DFT results

rutile SnO2 in P42/mnm, Cr on Sn's site, in its lowest form at each charge
functional: HSE06
remark: the spin is unsure; the supercell may bias an open shell's anisotropy; not checked against measurements
lowest principal value of the elastic dipole (positive if it expands the crystal) (charge +1, Fermi level at the valence band top): -15.3 eV
middle principal value of the elastic dipole (positive if it expands the crystal) (charge +1, Fermi level at the valence band top): -13.6 eV
highest principal value of the elastic dipole (positive if it expands the crystal) (charge +1, Fermi level at the valence band top): -10.0 eV

bixbyite Y2O3, interstitial hydrogen adjacent to substitutional calcium on the yttrium site, lowest-energy configuration for each charge state
functional: DD-r²SCAN
remark: not checked against measurements
lowest principal value of the elastic dipole (positive if it expands the crystal) (charge 0): 1.8 eV
middle principal value of the elastic dipole (positive if it expands the crystal) (charge 0): 3.6 eV
highest principal value of the elastic dipole (positive if it expands the crystal) (charge 0): 6.4 eV

4H-SiC, interstitial fluorine adjacent to the carbon self-interstitial, lowest-energy configuration for each charge state
functional: DD-r²SCAN
remark: the spin is unsure; not checked against measurements
lowest principal value of the elastic dipole (positive if it expands the crystal) (charge -1, Fermi level at the valence band top): 17.5 eV
middle principal value of the elastic dipole (positive if it expands the crystal) (charge -1, Fermi level at the valence band top): 24.5 eV
highest principal value of the elastic dipole (positive if it expands the crystal) (charge -1, Fermi level at the valence band top): 35.1 eV

monoclinic HfO2 in P21/c, Ba on Hf's site next to Ta on Hf's site, in its lowest form at each charge
functional: HSE06
remark: not checked against measurements
lowest principal value of the elastic dipole (positive if it expands the crystal) (charge -1, Fermi level at the valence band top): 14.2 eV
middle principal value of the elastic dipole (positive if it expands the crystal) (charge -1, Fermi level at the valence band top): 22.5 eV
highest principal value of the elastic dipole (positive if it expands the crystal) (charge -1, Fermi level at the valence band top): 32.7 eV